Calculated properties

Task: estimate the RPA on r2SCAN's orbitals result for an isolated Ag atom dissolved in a-SiOC (9% C, no H) (q = +1 e, averaged over the simulation cells) (remark: not checked against measurements; the glass is a bond-switching model; from 1 of 3 cells).
Answer: change from r2SCAN in the barrier to migrate 10 Å from the lowest site -0.03 eV